First-principles data

r²SCAN gives cubic Be16 Cu4 Ge1 Pt3 in P-43m a density ρ of 7.74 g/cm^3, a formation energy with respect to competing phases of 49 meV atom⁻¹, an E_coh of 4.38 eV per atom and a D(E_F) of 0.13 per eV per atom.
r²SCAN gives a rhombohedral Au2 C2 Ta3(0001) slab in R-3m a r2SCAN E_ads(H2O, molecular) of -0.28 eV.
r²SCAN predicts that tetragonal Al2 Ru1 in I4/mmm has a magnetization M of 0.00 μ_B/atom.
r²SCAN gives a tetragonal As2 Mn1 Rb1 Zn1(001) slab in P42/mmc a surface formation energy of 0.32 J m⁻².
r2SCAN+rVV10 gives trigonal Ba6 O18 Ru4 Ti1 Tl1 in P-3m1 a B_0 of 76 GPa.
r2SCAN0 gives triclinic O32 Sb1 Sr16 Zr7 in P-1 a magnetization M of 0.02 μ_B/atom.
r2SCAN+U predicts that MoBO3 in R-3c has a density ρ of 5.06 g/cm^3 and a formation energy with respect to competing phases of -105 meV atom⁻¹.
r²SCAN gives a trigonal Co1 Ni4 Te8(02-21) slab in P-3m1 (spin polarisation off) a surface formation energy of 0.41 J m⁻².
PBEsol gives rhombohedral Hg1 Li6 O6 Sr2 in R-3 a B_0 of 81 GPa.
r²SCAN predicts that monoclinic Ga1 K1 O8 Ti3 in P2/m has a volume per atom of 11.6 A^3/atom.
BEEF-vdW gives triclinic Pd14 Y5 in P-1 (compare: mixture) a DFT formation energy E_form (BEEF-vdW) of -0.846 eV per atom, a formation energy uncertainty from the BEEF-vdW ensemble of 0.098 eV per atom, an ensemble spread of the energy of decomposition into competing phases of 10 meV atom⁻¹ and a fraction of ensemble samples in which its formation from the competing phases is energetically favourable of 0.00 %.
HSE06 predicts that zincospiroffite (Zn2Te3O8) has a calculated smallest valence-to-conduction band separation at the same k-point of 4.78 eV.